DFT results

Compound & Space group & System & Functional & Remark & Result \\
\hline
L12 Pt$_3$Cd & - & using the Pt$_3$Zn cell parameters & RPBE & doubtful & average band velocity magnitude at E$_F$ 4.382 10⁵ m/s \\
CdVN2 & R-3m & on the lattice of MnVN2 & DFT (PBE) & - & average band velocity magnitude at E$_F$ 1.863 10⁵ m/s; largest on-site spin moment 0.909 μ_B \\
orthorhombic CoAg$_3$ & Pmm2 & ε_[100] = +3%, uniaxial & DFT (PBEsol) & doubtful & average band velocity magnitude at E$_F$ 2.429 10⁵ m/s \\
hexagonal CrSb & P6$_3$/mmc & using the CrAs cell parameters & DFT (PBE) & doubtful & average band velocity magnitude at E$_F$ 3.357 10⁵ m/s \\
monoclinic Zn$_2$HgSn & Cm & - & vdW-DF2 & doubtful & average band velocity magnitude at E$_F$ 9.452 10⁵ m/s \\
tetragonal PtPbSeTe & P4/mmm & - & r2SCAN+SOC & doubtful & average band velocity magnitude at E$_F$ 8.839 10⁵ m/s \\
rocksalt AgF & Fm$\bar{3}$m & - & DFT (PBE) & - & average band velocity magnitude at E$_F$ 2.099 10⁵ m/s \\
hexagonal BiI & P6$_3$/mmc & - & PBE+D3(BJ) & - & average band velocity magnitude at E$_F$ 4.668 10⁵ m/s; energy relative to the C2/m phase 754.3 meV atom⁻¹ \\
alpha′-Ag3In & Pm-3m & - & rev-vdW-DF2 & doubtful & average band velocity magnitude at E$_F$ 12.35 10⁵ m/s \\
tetragonal CuSn & P4/mmm & - & DFT (PBEsol) & doubtful & average band velocity magnitude at E$_F$ 11.63 10⁵ m/s \\
LaY & P-6m2 & +3.6% biaxial strain in the (0001) plane & DFT (PBE) & - & average band velocity magnitude at E$_F$ 2.742 10⁵ m/s; average of the two in-plane principal stresses (tension taken as positive) 2.124 GPa \\
InBi & P4/nmm & -2.4% uniaxial strain along [001] & PBE+D3(BJ) & - & average band velocity magnitude at E$_F$ 6.547 10⁵ m/s; strain energy per atom 1.935 meV atom⁻¹; σ$_{uniaxial}$ (tensile > 0) -0.624 GPa \\